First-principles data

Cu-[Ga]-CHA zeolite with 0 Ge
functional: PBE-D3
CO binding strength: 168 kJ/mol
N2 binding strength: 88.3 kJ/mol
CO2 binding strength: 37.9 kJ/mol
diameter of the largest sphere that can pass through the pores: 3.3 Å